Simulation summary

Within r²SCAN+rVV10, K2In3GaBr6 (C2/m) is found to have an energy separation ΔE to the next valence band of 0.44 eV.
potassium scandium indium bromide (KScIn2Br6) (R-3) was studied in r²SCAN+rVV10, where its energy separation ΔE to the next valence band equals 0.06 eV.
C7H8CuIN2O (P-1) was studied in r²SCAN+rVV10, where its energy separation ΔE to the next valence band equals 0.00 eV.
Within r²SCAN, lanthanum yttrium nitride (LaY5N6) (C2/m) is found to have an energy separation ΔE to the next valence band of 0.00 eV.
MgZr2O5 (Cmcm) was studied in r²SCAN, where its energy separation ΔE to the next valence band equals 0.05 eV.
Within r²SCAN+rVV10, barium titanium sulfide (Ba2TiS4) (I4/mmm) is found to have an energy separation ΔE to the next valence band of 0.12 eV.
Within r²SCAN+rVV10, BeICl (C2/m) is found to have an energy separation ΔE to the next valence band of 0.21 eV.
lithium lanthanum telluride (LiLaTe2) (Pmmn) was studied in r²SCAN+rVV10, where its energy separation ΔE to the next valence band equals 0.24 eV.
potassium neodymium telluride (KNdTe4) (P4/nbm) was studied in r²SCAN+rVV10, where its energy separation ΔE to the next valence band equals 0.69 eV.
potassium cerium dysprosium sulfide (K3CeDy3S8) (R-3m) was studied in r²SCAN+rVV10, where its energy separation ΔE to the next valence band equals 0.00 eV.
Within r²SCAN, KMgP3O9 (P-6c2) is found to have an energy separation ΔE to the next valence band of 0.12 eV.
Within r²SCAN+rVV10, Rb2DyYTe4 (P2/m) is found to have an energy separation ΔE to the next valence band of 0.00 eV.
Within r²SCAN+rVV10, barium titanium selenide (BaTiSe3) (Cc) is found to have an energy separation ΔE to the next valence band of 0.20 eV.
Within r²SCAN, LiAgSe (Pmn21) is found to have an energy separation ΔE to the next valence band of 0.95 eV.
AcBrCl2 (Pm) was studied in r²SCAN+rVV10, where its energy separation ΔE to the next valence band equals 0.00 eV.
Within r²SCAN+rVV10, C5H7Br3N2 (P2_1/c) is found to have an energy separation ΔE to the next valence band of 0.00 eV.